Calculated properties

zincblende SiC, Au-for-Si substitution, 3C polytype, charge -1, spin 1, about C3v symmetry, nucleus: Si with 4 C at 1.82 to 1.90 Å, 3.06 Å from the atom with the most spin, mean of 3 alike
functional: r2SCAN on HSE06 geometries
remark: the ground state is unsure
site spin magnetisation (Voronoi-cell integration): 0.012 electrons

monoclinic HfO2, Y-for-Hf substitution complexed with a W-for-Hf substitution, charge -1, spin 1, about C1 symmetry, nucleus: Hf with 7 O at 2.05 to 2.25 Å, 3.41 Å from the atom with the most spin
functional: PBEsol on HSE06 geometries
site spin magnetisation (Voronoi-cell integration): 0.009 electrons

α-quartz SiO2 (space group P3_221, trigonal), Cu interstitial complexed with a Hf-for-Si substitution, charge +2, spin 1/2, about C1 symmetry, nucleus: O with 2 Si at 1.65 to 1.66 Å and 1 Cu at 2.24 Å, 2.24 Å from the atom with the most spin
functional: r2SCAN on HSE06 geometries
site spin magnetisation (Voronoi-cell integration): 0.039 electrons

diamond cubic Si, substitutional S complexed with substitutional As, charge 0, spin 1/2, about Cs symmetry, nucleus: Si with 1 S at 2.30 Å and 3 Si at 2.33 to 2.35 Å, with the most spin, mean of 2 alike
functional: PBEsol on HSE06 geometries
remark: the cell is far too small for this state
site spin magnetisation (Voronoi-cell integration): 0.074 electrons

HfZrO4 (space group Pc), C on O's site next to Mg on Hf's site, polar orthorhombic phase, Hf and Zr in alternate (001) planes, charge -1, spin 1/2, on the O site with 2 Hf and 1 Zr at a mean 2.11 Å, about C1 symmetry, nucleus: Hf with 6 O at 2.10 to 2.38 Å and 1 C at 2.21 Å, 2.21 Å from the atom with the most spin
functional: DD-PBE0 on HSE06 geometries
site spin magnetisation (Voronoi-cell integration): 0.051 electrons

zincblende Si0.5Ge0.5, Co-for-Si substitution, an ordered alloy, charge -1, spin 1, about Cs symmetry, nucleus: Si with 4 Ge at 2.39 to 2.41 Å, 3.92 Å from the atom with the most spin, mean of 2 alike
functional: r2SCAN on HSE06 geometries
site spin magnetisation (Voronoi-cell integration): 0.019 electrons

rutile GeO2 (space group P42/mnm), Hg on Ge's site, charge 0, spin 1, about D2h symmetry, nucleus: Hg with 6 O at 2.06 to 2.08 Å, part of the defect and with the most spin
functional: PBEsol on HSE06 geometries
site spin magnetisation (Voronoi-cell integration): 0.501 electrons

diamond-cubic Ge (space group Fd-3m), Cd on Ge's site, at the measured lattice, charge -1, spin 1/2, about Cs symmetry, nucleus: Ge with 4 Ge at 2.43 to 2.46 Å, 6.28 Å from the atom with the most spin
functional: DD-PBE0 on HSE06 geometries
remark: probably depends on the cell's size; sensitive to the k-mesh
site spin magnetisation (Voronoi-cell integration): 0.013 electrons

wurtzite AlN, Y-for-Al substitution complexed with a B-for-Al substitution, charge +1, spin 1/2, about Cs symmetry, nucleus: Al with 4 N at 1.85 to 1.91 Å, 1.91 Å from the atom with the most spin, mean of 2 alike
functional: DD-PBE0 on HSE06 geometries
site spin magnetisation (Voronoi-cell integration): 0.000 electrons

hafnon (HfSiO4), Y-for-Hf substitution complexed with a N-for-O substitution, charge 0, spin 1, about Cs symmetry, nucleus: Si with 3 O at 1.58 to 1.60 Å and 1 N at 1.77 Å, 1.77 Å from the atom with the most spin
functional: DD-PBE0 on HSE06 geometries
site spin magnetisation (Voronoi-cell integration): 0.001 electrons

zinc-blende GaAs (space group F-43m), Mg on Ga's site next to interstitial H, charge -1, spin 1/2, about Cs symmetry, nucleus: Ga with 4 As at 2.44 to 2.46 Å, 7.95 Å from the atom with the most spin
functional: DD-PBE0 on HSE06 geometries
remark: this charge is never the stable one; not fully relaxed
site spin magnetisation (Voronoi-cell integration): 0.031 electrons

beta-Si3N4 (space group P6_3/m, hexagonal), Tc-for-Si substitution, charge 0, spin 1/2, about Cs symmetry, nucleus: Si with 4 N at 1.72 to 1.73 Å, 5.32 Å from the atom with the most spin, mean of 2 alike
functional: HSE06
site spin magnetisation (Voronoi-cell integration): 0.001 electrons
p-orbital spin population in the atom's PAW sphere: 0.001 electrons

cubic GaP, Ti-for-Ga substitution, charge 0, spin 1/2, about D2 symmetry, nucleus: Ga with 4 P at 2.36 Å, 3.87 Å from the atom with the most spin, mean of 4 alike
functional: DD-PBE0 on HSE06 geometries
site spin magnetisation (Voronoi-cell integration): 0.008 electrons

zincblende InP (space group F-43m, cubic), P-on-In antisite defect, charge +1, spin 1/2, about C3v symmetry, nucleus: In with 4 P at 2.56 to 2.57 Å, 10.51 Å from the atom with the most spin, mean of 3 alike
functional: r2SCAN on HSE06 geometries
remark: its structure isn't quite that of the measured centre
site spin magnetisation (Voronoi-cell integration): 0.003 electrons

cubic Y2O3 (space group Ia-3, cubic), Si-for-Y substitution complexed with an Al-for-Y substitution, charge 0, spin 1/2, on the Y site with 6 O at a mean 2.28 Å and the Y site with 6 O at a mean 2.28 Å, about C1 symmetry, nucleus: Y with 6 O at 2.20 to 2.72 Å, with the most spin
functional: PBEsol on HSE06 geometries
remark: this charge is never the stable one
site spin magnetisation (Voronoi-cell integration): 0.216 electrons

monoclinic ZrO2 (space group P2_1/c, monoclinic), H interstitial complexed with a Nb-for-Zr substitution, charge +1, spin 1/2, about C1 symmetry, nucleus: Zr with 7 O at 2.05 to 2.26 Å, 3.54 Å from the atom with the most spin
functional: DD-PBE0 on HSE06 geometries
site spin magnetisation (Voronoi-cell integration): 0.004 electrons

sapphire (Al2O3), O-site vacancy complexed with a La-for-Al substitution, charge +1, spin 1/2, about C1 symmetry, nucleus: La with 10 O at 2.15 to 3.00 Å, part of the defect, 2.99 Å from the atom with the most spin
functional: r2SCAN on HSE06 geometries
site spin magnetisation (Voronoi-cell integration): 0.224 electrons

cubic In2O3, Mo-for-In substitution complexed with an Al-for-In substitution, charge +2, spin 1/2, on the In site with 6 O at a mean 2.18 Å and the In site with 6 O at a mean 2.19 Å, about C1 symmetry, nucleus: Mo with 6 O at 1.81 to 2.24 Å, part of the defect and with the most spin
functional: DD-PBE0 on HSE06 geometries
site spin magnetisation (Voronoi-cell integration): 0.819 electrons

sinoite (Si2N2O), P-for-Si substitution complexed with a F-for-O substitution, charge -1, spin 1/2, about C1 symmetry, nucleus: Si with 1 O at 1.64 Å and 3 N at 1.66 to 1.76 Å, 3.42 Å from the atom with the most spin, mean of 2 alike
functional: HSE06
remark: this charge is never the stable one
site spin magnetisation (Voronoi-cell integration): 0.018 electrons
s-projected spin magnetization within the atom's PAW sphere: 0.003 electrons
p-orbital spin population in the atom's PAW sphere: 0.007 electrons
integrated d spin density inside the atomic PAW sphere: 0.004 electrons

B1 MgO, Ag-for-Mg substitution, charge +1, spin 1, about Oh symmetry, nucleus: Mg with 6 O at 2.08 to 2.13 Å, 3.01 Å from the atom with the most spin, mean of 12 alike
functional: HSE06
site spin magnetisation (Voronoi-cell integration): -0.004 electrons
p-orbital spin population in the atom's PAW sphere: -0.001 electrons

rutile SnO2 (space group P42/mnm), Pt on Sn's site, charge +1, spin 1/2, about D2h symmetry, nucleus: Pt with 6 O at 1.94 to 2.00 Å, part of the defect and with the most spin
functional: r2SCAN on HSE06 geometries
site spin magnetisation (Voronoi-cell integration): 0.400 electrons